Calculated properties

TaMoCo4 (space group F-43m) by r2SCAN => magnetic ordering (Curie) temperature 1230 K, T_MFA 1590 K, Weiss constant θ 1590 K, spin-wave bandwidth 607 meV
CuNb2Te4 (space group Pm) by r2SCAN => mean Bader charge on copper atoms 0.21 e, mean Bader charge on niobium atoms 1.09 e, mean Bader charge on tellurium atoms -0.60 e
LiSn2As3 (space group Cc) by r2SCAN+rVV10 => occupation n_5s per Sn atom 1.3, centroid of the occupied Sn 5s PDOS (E_VBM = 0) -7.96 eV, occupation n_5p per Sn atom 2.2, occupation n_4s per As atom 1.6, centroid of the occupied As 4s PDOS (E_VBM = 0) -10.56 eV, occupation n_4p per As atom 3.8
β-MnTe2O5 by r2SCAN+U shifted to the HSE06 gap => static refractive index n(0) 2.07, electronic contribution to the dielectric constant 4.29, refractive index at a wavelength of 589 nm 2.15, long-wavelength birefringence 0.026, 589 nm birefringence 0.022, Abbe number Vd 18
TbZnSn2 (space group P4/nmm) by r2SCAN (remark: metallic, and in good metals electrons carry most of the heat) => bulk-to-shear modulus ratio 1.86, longitudinal sound velocity 3.76 km/s, transverse speed of sound 2.10 km/s, average speed of sound 2.34 km/s, Debye temperature 244 K, amorphous limit of the lattice thermal conductivity 0.54 W/(m·K)
Cs3BSe3O12 (space group P2_1/c) by HSE06 => computed Eg^dir 5.53 eV, computed energy gap including spin-orbit interaction 5.53 eV
VInSn4 (space group P4/mcc) by r2SCAN => total DOS at the Fermi energy calculated with SOC 0.43 per eV per atom
CaHfZrIr2 (space group I-4m2) by r2SCAN => plasma frequency ωp 3.69 eV, square root of the mean-square Fermi velocity 4.14 ×10⁵ m/s, figure of merit ρ0λ 16.5 ×10⁻¹⁶ Ω m², min. plasma freq. 3.23 eV, maximum plasma frequency 4.46 eV, product of resistivity and electron mean free path along the most favourable axis 12.1 ×10⁻¹⁶ Ω m²
β-strontium carbodiimide (space group R-3m) by r2SCAN => computed Eg^dir 4.50 eV
zirconolite (CaZrTi2O7) (space group C2/c) by r2SCAN => occupation n_4d per Zr atom 1.7, centroid of the occupied Zr 4d PDOS (E_VBM = 0) -2.98 eV, occupation n_3d per Ti atom 1.9, centroid of the occupied Ti 3d PDOS (E_VBM = 0) -3.07 eV, occupation n_2p per O atom 5.0, centroid of the occupied O 2p PDOS (E_VBM = 0) -2.12 eV
ZnVP2O7 (space group P-1) by r2SCAN+U => cell volume per atom 11.1 Å³/atom
BaHfSi3O9 (space group P-6c2) by r2SCAN shifted to the HSE06 gap => threshold energy for direct absorption of 1 per micrometer 7.44 eV, computed absorption threshold measured from the band-gap energy 0.96 eV, threshold energy for direct absorption of 10 per micrometer 7.76 eV, 589 nm absorption coefficient due to k-conserving transitions 0.00 per μm, limiting efficiency of a 0.5-micrometre-thick solar cell based on the direct absorption spectrum 0.0 %
KGeAs (space group P6_3mc) by r2SCAN+rVV10 => ΔE(VB1–VB2) 0.80 eV
Y2IrAuC (space group P4/mmm) by r2SCAN => total DOS at the Fermi energy calculated with SOC 0.30 per eV per atom
C17H9ClO3 (space group P-1) by HSE06 => computed Eg^dir 3.43 eV, computed energy gap including spin-orbit interaction 3.34 eV
NdScSi (space group I4/mmm) by r2SCAN => number of electrons per f.u. not assigned to any atom 0.09
Na2UGeTe4 (space group P2/m) by r2SCAN+rVV10 => cell volume per atom 30.6 Å³/atom
Na3Cr2TiS6 (space group C2/m) by r2SCAN shifted to the HSE06 gap => RI (λ = 589 nm, ⊥ ab plane) 2.39, refractive index along the a axis at 589 nm 2.87, real part of the refractive index for E ∥ b at 589 nm 2.92
RbCuVCl6 (space group C2) by r2SCAN+U+rVV10 => volume magnetization μ0M 0.048 T
ordered Cs0.5Rb1.5O (space group Pn-3m) by r2SCAN+rVV10 => oxygen electric field gradient (EFG) asymmetry parameter 0.00, O quadrupolar coupling constant CQ (absolute value) 0.844 MHz, highest pure quadrupole resonance frequency of oxygen 0.253 MHz
BaLa8Co4 (space group I4/m) by r2SCAN => hyperbolic window width 0.00 eV, avg. Im ε_inter for λ from 800 to 2500 nm 44
C11H12Cl3N2O2PS (space group P-1) by r2SCAN+rVV10 => mean Bader charge on carbon atoms 0.10 e, mean Bader charge on hydrogen atoms 0.12 e, mean Bader charge on phosphorus atoms 3.44 e, mean Bader charge on oxygen atoms -1.53 e, mean Bader charge on nitrogen atoms -1.32 e, mean Bader charge on sulfur atoms 0.35 e
ScRhPdCu (space group Pmmm) by r2SCAN => imaginary dielectric function ε2 (interband only) at 3 eV 18, imaginary dielectric function ε2 (interband only) at 5 eV 7.4
BaAgAu2Zn (space group I-4m2) by r2SCAN => computed energy gap including spin-orbit interaction 0.00 eV
Y3MgAg (space group Cmcm) by r2SCAN (remark: metallic, and in good metals electrons carry most of the heat) => bulk-to-shear modulus ratio 1.98, longitudinal sound velocity 4.15 km/s, transverse speed of sound 2.28 km/s, average speed of sound 2.54 km/s, Debye temperature 251 K, amorphous limit of the lattice thermal conductivity 0.53 W/(m·K)
Na2SrSnS4 (space group R3c) by r2SCAN => occupation n_5s per Sn atom 1.1, centroid of the occupied Sn 5s PDOS (E_VBM = 0) -7.87 eV, occupation n_5p per Sn atom 2.1, occupation n_3p per S atom 5.0, centroid of the occupied S 3p PDOS (E_VBM = 0) -1.35 eV
Ca2PtGe3 (space group Cm) by r2SCAN => occupation n_5d per Pt atom 9.2, occupied Pt 5d band center relative to the Fermi level -3.66 eV, occupation n_4s per Ge atom 1.6, occupied Ge 4s band center relative to the Fermi level -8.84 eV, occupation n_4p per Ge atom 3.1, occupied Ge 4p band center relative to the Fermi level -3.39 eV
La4CSeS2 (space group P2/m) by r2SCAN+rVV10 => absorption cross section per particle volume (C_abs/V) for a small sphere immersed in water, 400 to 700 nm 15 μm²/μm³, absorption cross section per particle volume (C_abs/V) for a small sphere immersed in water, 700 to 1350 nm 20 μm²/μm³
fcc cobalt metal by r2SCAN => B0 213 GPa [expt.: bulk modulus 187 GPa (fcc)]
AcHgIO6 (space group P312) by r2SCAN => principal EFG component Vzz at the O site 13.7 ×10²¹ V/m², oxygen electric field gradient (EFG) asymmetry parameter 0.47, O quadrupolar coupling constant CQ (absolute value) 8.50 MHz, highest pure quadrupole resonance frequency of oxygen 2.45 MHz
Lu2Mo3Si4 (space group Pnma) by r2SCAN => mean Bader charge on lutetium atoms 1.53 e, mean Bader charge on molybdenum atoms 0.16 e, mean Bader charge on silicon atoms -0.89 e
K2CdO2 (space group Pbcn) by r2SCAN => elastic modulus c44 24.3 GPa, elastic modulus c55 11.3 GPa, elastic modulus c66 19.9 GPa